a collision-limit estimate on PBE0-D3(BJ) run on the gas-phase reaction ZrMe3 → ZrMe2 + Me (remark: not checked against measurements; a ground state's spin is unsure) finished: log10 of an upper bound on the high-pressure rate constant in s⁻¹ (200 °C) = -17.1, log10 of an upper bound on the high-pressure rate constant in s⁻¹ (300 °C) = -11.1, log10 of an upper bound on the high-pressure rate constant in s⁻¹ (400 °C) = -7.0
RPBE ΔSCF on r2SCAN+rVV10 geometries run on clean RuAl(110), Cl atom (bonded to Al and 2 Ru of the surface; one of 2 alike) of reacted InCl3 (split into ClIn (on Ru) and 2 × Cl (on Al and Ru)), adsorbate coverage of 1.00 per nm² (remark: not checked against measurements; other products may be lower) finished: core-level Cl 2p3/2 binding-energy shift (relative to Cl bonded to In in gaseous InCl3, after adding the adsorbate-free surface's work function) = -2.39 eV
r2SCAN run on substitutional W on the Al site at the Σ3 (111)[1-10] symmetric tilt grain boundary of CsCl-type RhAl, replacing Al at the most compressed boundary site, coverage of one solute atom per 0.61 nm² (remark: not checked against measurements) finished: segregation energy from a substitutional site in bulk RhAl (negative if bound) = -0.52 eV
rev-vdW-DF2 on r2SCAN+rVV10 geometries run on SiO2 (amorphous), reaction Si-O + NH3 → Si-NH2 + H-O of one molecule with one Si-O bond, for one representative 1.63 Å Si–O bond, attacked Si coordinated by 4 O, leaving O by 2 Si, Si–O–Si angle 126° (remark: the same calculation in r2SCAN+rVV10 missed its lab check on reaction energies; a learned potential made the glass) finished: reaction energy (from the free gas and the empty glass, negative if favourable) = 0.92 eV
r2SCAN-D4/SMD//B3LYP-D4 run on the aqueous cleavage of the Si-O bond of SiF3-OB(OH)2 (a cluster model of borosilicate glass) by water, 3 further explicit waters, in pure water, associative path (remark: this method missed its lab check) finished: Gibbs energy barrier at 25 °C (largest rise from the reactants or any minimum reached first) = 26.9 kJ/mol, log10 of the Eyring rate per bond in s⁻¹ (25 °C, in pure water) = 8.1
B2GP-PLYP-D3(BJ)//ωB97X-D3(BJ) run on the gas-phase dissociative ionization e⁻ + CoF4 → CoF3 + F⁺ + 2 e⁻ (remark: not checked against measurements) finished: thermochemical threshold energy at 0 K = 19.10 eV
r2SCAN run on amorphous indium-zinc oxide (1:3 In:Zn), O atom (neighbours Zn at 1.93 Å (which has 4 O), Zn at 1.94 Å (4 O), Zn at 1.97 Å (4 O), Zn at 1.97 Å (4 O); 2.82 Å from the defect) at an O vacancy (charge 0; the missing O was bonded to 1 In and 3 Zn; nearest metals Zn at 1.7 Å, In at 1.9 Å, Zn at 2.1 Å, Zn at 2.4 Å and Zn at 3.2 Å) (remark: such values missed their lab check; a learned potential made the glass; it may ionize in a larger cell; the sign means little, as η is near 1) finished: quadrupole coupling C_Q of ¹⁷O = -2.54 MHz, field-gradient asymmetry η = 0.92
transition-state theory on optB88-vdW//r2SCAN+rVV10 run on amorphous TiO2 with 4.1×10¹⁴ OH/cm², reaction O-[C4H12NSi]* + HfCl4 → O-HfCl3* + [C4H12NSi]Cl* at a full inhibitor layer of bis(dimethylamino)dimethylsilane (bound by SiMe2(NMe2)2 + H* → SiC4H12N* + C2H7N; 2.0 per nm²), 1.46 nm² supercell, gas pressure 10 Pa (remark: not checked against measurements; one patch of a glass that a learned potential made; with estimated vibrations) finished: log10 of the rate constant of the reaction from the adsorbed state in s⁻¹ (250 °C) = 3.7
transition-state theory on r2SCAN+rVV10 run on bare ruthenium(0001), reaction SiH2(NEt2)2 → SiH(NEt2)2* + H* (SiH2(NEt2)2 = bis(diethylamino)silane) at a full inhibitor layer of aniline (bound by aniline → C6H6N* + ½ H2; 1.9 per nm²), less one molecule per cell,, 1.57 nm² supercell, gas pressure 10 Pa (remark: not checked against measurements; from a constrained structure, not a true saddle; with estimated vibrations) finished: log10 of the reverse rate constant in s⁻¹ (250 °C) = 11.1, log10 of the reaction probability per collision (250 °C) = 0.0
RPBE//rev-vdW-DF2 run on SiCl overlayer on Cu(111), slab cell with a surface area of 0.9 nm² finished: mean formation energy per adsorbate (1.1 per nm², against SiH4(g), HCl(g) and H2(g)) = -0.54 eV, mean formation energy per adsorbate (3.3 per nm², against SiH4(g), HCl(g) and H2(g)) = -0.82 eV, mean formation energy per adsorbate (4.4 per nm², against SiH4(g), HCl(g) and H2(g)) = -0.81 eV, mean formation energy per adsorbate (5.5 per nm², against SiH4(g), HCl(g) and H2(g)) = -0.78 eV, mean formation energy per adsorbate (6.7 per nm², against SiH4(g), HCl(g) and H2(g)) = -0.68 eV, mean formation energy per adsorbate (10.0 per nm², against SiH4(g), HCl(g) and H2(g)) = -0.37 eV
r2SCAN+rVV10//rev-vdW-DF2 run on solid Mo(C11H19N2)2(NtBu)O (C11H19N2 has SMILES CC(C)(C)c1cc(C(C)(C)C)[n-]n1), molecular solid, space group: P-1, formula units per primitive cell: 2 (remark: the same calculation in rev-vdW-DF2 missed its lab check on differences between like compounds) finished: static sublimation energy (no vibrations) = 163.6 kJ/mol, sublimation enthalpy at 298 K (estimated as the static energy minus 2RT) = 158.7 kJ/mol
RPBE//r2SCAN+rVV10 run on H-covered 4H-SiC(000-1) surface with steps one bilayer high, reaction SiH3(g) + H* → SiH4(g) (abstraction by a radical) at a surface Si atom at a step's edge, in-plane supercell area 2.62 nm² (remark: r2SCAN+rVV10 missed its lab check on barriers; a barrierless path may exist) finished: activation barrier (from the adsorbed state) = 0.12 eV, transition-state energy (relative to the separated reactants) = 0.21 eV, reverse barrier (from the adsorbed products) = 0.31 eV, overall barrier (largest rise from any state to a later one, desorption included) = 0.21 eV
DD-RSH-CAM run on dysprosium oxide (Ia-3), B_i (remark: a lower state may be missing; this method missed its lab check on levels) finished: zero phonon line (hole capture at charge +2) = 4.80 eV, relaxation energy (hole capture at charge +2) = 0.99 eV, mean phonon energy (hole capture at charge +2) = 51 meV, lower bound on the Huang Rhys factor (hole capture at charge +2) = 19.2, classical barrier to nonradiative capture (hole capture at charge +2) = 3.70 eV, emission peak if radiative (hole capture at charge +2) = 3.82 eV
optB86b-vdW run on monolayer GaS on a polar monolayer of α-In2Se3, 2×2 on √3×√3 cells, rotated by 30°, the polar layer strained to fit, the polar layer's dipole away from GaS, which lies on its sixfold side (remark: not checked against measurements) finished: valence band edge of GaS relative to the vacuum below the polar layer = -5.261 eV
transition-state theory on r2SCAN-D4//PBE0-D3(BJ) run on gas-phase reaction MoI3 + SiH4 → MoHI2 + SiH3I (remark: not checked against measurements; the saddle lies below the separated products; oxidative addition wasn't searched) finished: log10 of the rate per molecule in s⁻¹ under 100 Pa of the co-reactant (200 °C) = -1.8, log10 of the rate per molecule in s⁻¹ under 100 Pa of the co-reactant (300 °C) = -1.0, log10 of the rate per molecule in s⁻¹ under 100 Pa of the co-reactant (400 °C) = -0.4
r2SCAN+rVV10 run on amorphous Al2O3 with 7.2×10¹⁴ OH/cm², reaction O-H* + Ru(EtCp)(NC4H4) → O-Ru(EtCp)* + pyrrole (Ru(EtCp)(NC4H4) = (ethylcyclopentadienyl)(pyrrolyl)ruthenium), in-plane cell area 1.11 nm² (remark: one patch of a glass that a learned potential made; the slab has a lower form) finished: length of the new Ru-O bond in the product = 2.14 Å
r2SCAN run on alpha-gallium nitride, Mn_Ga, total magnetic moment 4 μB for q = 0 and 5 μB for q = -1 (remark: such energies were too low in their lab check) finished: vertical emission energy if radiative (electron capture at charge 0) = 0.32 eV, vertical photoionization energy (electron release from charge -1) = 1.51 eV, vertical emission energy if radiative (hole capture at charge -1) = 0.85 eV, vertical photoionization energy (hole release from charge 0) = 2.04 eV
LAK ΔSCF on r2SCAN geometries run on amorphous Ga-Zn oxide (Ga:Zn = 1:5), Ga atom (neighbours O at 1.83, 1.83, 1.99 and 2.21 Å; H at 1.60 Å; nearest metal Zn at 2.91 Å; 1.6 Å from the defect) at an O vacancy holding one H (charge -1; as H on metal; the missing O was bonded to 2 Ga and 1 Zn; nearest metals Ga at 1.7 Å, Zn at 1.8 Å, Ga at 2.5 Å, Zn at 3.1 Å and Zn at 3.3 Å) (remark: not checked against measurements; a learned potential made the glass; metals trap two of the electrons, and in HSE06 such forms are almost never as stable as charge +1; without the cell's charged background, about 0.2 eV higher per unit of positive charge) finished: core-level Ga 2p binding-energy shift (relative to its element's mean in the defect-free film) = -0.18 eV
r2SCAN on r2SCAN+rVV10 geometries run on clean (110) surface of tungsten, reacted MoF6 (split into F4Mo (on W) and 2 × F (on W)), adsorbate coverage of 0.88 per nm² (remark: other products may be lower) finished: work function with the adsorbate = 5.16 eV
r2SCAN+rVV10 run on H-covered Si0.5Ge0.5(001)-2×1, coherently strained to Si (−2.0% in-plane strain), reaction H* + H* → H2(g) (recombinative desorption) at neighbouring atoms of two dimers in one row (Si-H and Si-H), in-plane supercell area 2.36 nm² (remark: one random arrangement of the alloy) finished: zero-point correction to the activation barrier = -0.10 eV, zero-point correction to the reaction energy (to the separated products) = -0.16 eV
r2SCAN run on monoclinic hafnium oxide, Ca_Hf finished: distance from the Ca atom to its nearest neighbour, O (charge 0) = 2.20 Å, displacement of the Ca atom from the lattice site (charge 0) = 0.19 Å, distance from the Ca atom to its nearest neighbour, O (charge -1) = 2.20 Å, displacement of the Ca atom from the lattice site (charge -1) = 0.06 Å
scalar-relativistic r2SCAN run on Na + Ag system (two neutral atoms in free space), energetically most favorable electronic state identified finished: highest occupied orbital energy (1.8 Å apart) = -4.33 eV, highest occupied orbital energy (2 Å apart) = -4.27 eV, highest occupied orbital energy (2.2 Å apart) = -4.19 eV
PBEsol ΔSCF on r2SCAN+rVV10 geometries run on β-Si3N4(0001) with 6.0 NH2 and 6.0 NH per nm², Ti atom (bonded to 4 O, and to N of the surface) of intact adsorbed Ti(OiPr)4, coverage 0.67 per nm² (remark: not checked against measurements; less sure, as electrons probably drifted into a level that the hole pulls down; less sure for a transition metal in a compound) finished: core-level Ti 2p3/2 binding-energy shift (relative to Ti bonded to 4 O in gaseous Ti(OiPr)4) = -1.13 eV
PBEsol run on ZrAl (Cmcm), Zr vacancy (remark: the same calculation in r2SCAN missed its lab check on diffusion in compounds; its lowest form is Al vacancy plus Al on Zr's site) finished: effective formation energy (stoichiometric crystal at 300 °C) = 2.76 eV